[r²SCAN] Ag6AuSn [P-6m2]: states at the Fermi level per eV per atom of its element (Ag 4d) = 0.045, states at the Fermi level per eV per atom of its element (Au 5d) = 0.057, states at the Fermi level per eV per atom of its element (Sn 5s) = 0.083, states at the Fermi level per eV per atom of its element (Sn 5p) = 0.56
[r²SCAN] ordered SrIn1.5Ga2Al0.5 [No. 115]: electrons per atom (filled shells, Ga 4p) = 2.4, band centre from the Fermi level (filled shells, Ga 4p) = -3.14 eV, electrons per atom (filled shells, Al 3p) = 2.0, band centre from the Fermi level (filled shells, Al 3p) = -3.58 eV
[r2SCAN+rVV10] KAuS2 [P4/mbm]: calculated least direct gap with spin-orbit coupling = 1.58 eV
[r²SCAN] FeYGe2 [No. 11]: mean Bader basin volume (Y) = 16.1 Å³, mean Bader basin volume (Fe) = 13.9 Å³, mean Bader basin volume (Ge) = 21.5 Å³
[r²SCAN] Zn3RhY4 [No. 123]: mean Bader charge (Y) = 1.52 e, mean Bader charge (Rh) = -1.88 e, mean Bader charge (Zn) = -1.40 e
[r²SCAN] Cu2NiMg [No. 123]: states at the Fermi level = 0.23 per eV per atom
[r²SCAN] Nb4Ti3Ba8O24 [No. 156]: hydrostatic bulk modulus = 122 GPa
[r²SCAN] ZrTi2NiPd3As4 [Pm]: mean Bader charge (Zr) = 1.72 e, mean Bader charge (Ti) = 1.45 e, mean Bader charge (Ni) = -0.12 e, mean Bader charge (Pd) = -0.43 e, mean Bader charge (As) = -0.80 e